HgK$_2$ (space group P6$_3$/mmc, #194), (20$\bar{2}$1) surface plane by r²SCAN+rVV10 -> surface energy γ 0.1 J/m2